DFT results

formula & symmetry & method & result \\
\hline
RuCd24Hg7Te32 & P-42m & r2SCAN+rVV10 & volume 34.4 Å³/atom \\
Mn5Al6 & Immm & DFT (r2SCAN) & largest atomic moment 3.06 μB; magnetisation 1.06 T; size of the spin polarisation at Fermi level 16 %; lead of parallel spins over the best other order 36 meV per magnetic atom \\